crystal & system & functional & remark & E$_m$(N_i) along [$\bar{1}$01] [eV] & E$_m$(N_i) along [1$\bar{2}$1] [eV] \\
\hline
N diffusion along the coincidence interface of Cu(111) with bcc Ta(110) & matched at 14:10 surface cells, rotated by 10.2°, Ta strained by 3.1% and -2.7% & RPBE & the same calculation in r2SCAN missed its lab check; an idealized interface; the defect probably lies lower away from the interface & 1.37 & 1.37 \\